intermetallic Hf3Mn2Ag [P4/mmm] / PET-OMat-S (machine-learned potential) / lowest optical-branch frequency at the BZ center (negative for an imaginary mode): 52.12 cm-1
intermetallic Mo6Ag [Fmmm] / HSE / computed band-gap energy: 0.0 eV
intermetallic CaMg3Al8 [P3m1], Al-site Ga (site 4 of 4), 1/24 substitution / BEEF-vdW (remark: doubtful: it includes the strain energy of another functional's geometry) / substitutional energy: -0.1 eV
titanium molybdenum silicide (TiMoSi) [P31m], Ti-site Nb, 1/9 substitution / TM / mean density of states in a window of roughly ±0.4 eV centred on EF: 0.809 states/eV per atom
Ca3Pt4Zn7 [P-1], Ta substituting for Ca (18-fold site), 1 in 6 / mBEEF / mean density of states in a window of roughly ±0.4 eV centred on EF: 0.381 states/eV per atom
intermetallic VW2 [I4/mmm], vanadium-site Ti, 1/9 substitution / r²SCAN / substitutional energy: 0.3 eV
MgPbF6 [R-3], (11-20) surface, 5.3 Å film / r²SCAN / electron affinity (EA): 6.5 eV
SrCoO6At [P312], (11-20) surface, 5.2 Å film / HISS+SOC / computed band-gap energy: 3.1 eV
ordered In0.5Ga1.5NAs [Pm], As-site Sn (next to 3 Ga and 1 In), 1/8 substitution / HSEsol / mean density of states in a window of roughly ±0.4 eV centred on EF: 0.097 states/eV per atom
CaNiGe [P4/nmm], In substituting for Ge, 1 in 8 / DFT-LDA / mean density of states in a window of roughly ±0.4 eV centred on EF: 0.697 states/eV per atom
intermetallic WAl5 [P6_322], W-site Nb, 1/6 substitution / DFT-LDA (remark: doubtful: it includes the strain energy of another functional's geometry) / substitutional energy: -0.5 eV
cesium rubidium mercury telluride (CsRbHgTe) [F-43m], neutral vacancy on the Rb sublattice, cell size N_atoms = 32 / r²SCAN+D4 / M_tot per cell: 1 Bohr magnetons / maximum spin magnetic moment on a single atom: 0.201 Bohr magnetons